Calculated properties

| Crystal | Method | Remark | Result |
|---|---|---|---|
| Ru(10-11): cyclo[C(CHCH)CH(O)CHCHCHCH]* → cyclo[C(CHC)CH(O)CHCHCHCH]* + H* | RPBE//rev-vdW-DF2 | - | activation energy (Ea) relative to the adsorbed reactant state 0.45 eV |
| reaction Mo(CH2CHCH2)Cp(CO)2* → Mo(CH2CCH2)Cp(CO)2* + H* on Mo(321) | rev-vdW-DF2 | this method missed its lab check; the barrier may be too low, as DFT didn't follow the whole path; the barrier may be far too high, as the path may not begin at the reactant's lowest pose | activation energy (Ea) relative to the adsorbed reactant state 0.78 eV; transition-state energy relative to the gas-phase reactant -4.90 eV |